Simulation summary

Hf4ZnGaN2 (P-6m2) / HSE12s / DOS within ~0.4 eV of EF 0.252 states/eV per atom
Cu3Au-type Ni3Pt, Al at the Pt position, substituted fraction x = 1/8 / r²SCAN / DOS within ~0.4 eV of EF 1.004 states/eV per atom / near-EF spin polarization -66.64 % / net spin magnetization integrated over the cell 20.26 Bohr magnetons / highest spin moment of any atom 0.839 Bohr magnetons
Ga3ZnIr4Ca2 (P-4m2), Al at the Ga position (5-fold site), doped with 16.7% aluminum / LDA / DOS within ~0.4 eV of EF 0.375 states/eV per atom
ZrCuAl2 (P4/mmm) / r2SCAN+D3(BJ)-ATM / DOS within ~0.4 eV of EF 0.377 states/eV per atom
Sr3Ti2O6 (I4/mmm) / r2SCAN+SOC / DOS within ~0.4 eV of EF 0.332 states/eV per atom
FeV3Nb2 (R-3m), Zn at the Fe position, substituted fraction x = 1/4 / LDA / DOS within ~0.4 eV of EF 1.050 states/eV per atom
Y6SiS5 (C2/m), Bi at the Y position (site 1 of 2), substituted fraction x = 1/18 / WC / DOS within ~0.4 eV of EF 0.349 states/eV per atom
RhV8 (I4/mmm), neutral Rh-on-vanadium antisite (next to 8 V), supercell size: 27 atoms / r2SCAN+rVV10+SOC / DOS within ~0.4 eV of EF 0.955 states/eV per atom